Simulation summary

* (11-20)-oriented ordered AlP$_{0.6}$As$_{0.4}$ surface (R3m), film 4.0 angstroms in thickness: PBE conduction band minimum below the vacuum level 3.7 eV
* AsBr2KSn2 (P-6m2): PBEsol enthalpy of formation -0.8 eV/atom
* BiSSbTe$_{2}$ (R3m): HSE03 calculated electronic band gap 0.7 eV
* MgPbSe$_{3}$Sn$_{3}$Te$_{2}$ (Cm): HSE06@PBE calculated electronic band gap 0.6 eV
* CdHgZn2Se2S2 (Pm): MACE-MPA-0+D3(BJ) (machine-learned potential) enthalpy of formation -0.6 eV/atom
* scheelite-type BaWO4 (I41/a), (001) surface, 12.9 Å film: rSCAN calculated electronic band gap 4.8 eV
* (010)-oriented Mo$_{2}$W surface (C2/m), film 8.9 angstroms in thickness: PBEsol ⟨d$_{NN}$⟩ 2.649 angstrom, height difference between the highest and lowest nuclei in the film 6.513 angstrom, min. internuclear distance 2.646 angstrom
* SnGeS4 (I41/a), sheet, 3 layers: LDA conduction band minimum below the vacuum level 4.9 eV
* (11-20)-oriented ordered W$_{0.5}$Mo$_{0.5}$N surface (P3m1), film 4.2 angstroms in thickness: PBE (remark: doubtful: it includes the strain energy of another functional's geometry) specific surface energy 2.5 J/m^2
* In2AlGaSe2Te2 (Pm), sheet, 2 layers: PBE+D3(BJ) cleavage energy E$_{cl}$ 0.3 J/m^2
* (11-20)-oriented Au$_{2}$Bi$_{2}$InSn surface (R3m), film 9.4 angstroms in thickness: PBEsol DOS within ~0.2 eV of E$_{F}$ 0.515 states/eV per atom
* ClF$_{3}$Sr$_{2}$ (R3m): PBE0@PBE calculated electronic band gap 8.0 eV